## corundum-type Mg4Ta2O9 [P-3c1], F on O's site, site 6f at 0.29 0 0.25, in the growth that favours it most
r2SCAN with HSE06 band edges results
E_form at the VBM (q = +1): -3.57 eV
E_form at the VBM (q = 0): 1.23 eV
E_form at the VBM (q = -1): 7.16 eV

## Zn2As2O7 [#15], arsenic vacancy (V_As), site 8f at 0.1 0.0 0.31, in the growth that favours it most
r2SCAN with HSE06 band edges results
E_form at the VBM (q = +3): 2.61 eV
E_form at the VBM (q = +2): 3.14 eV
E_form at the VBM (q = +1): 4.62 eV
E_form at the VBM (q = 0): 6.57 eV
E_form at the VBM (q = -1): 8.12 eV
E_form at the VBM (q = -2): 11.11 eV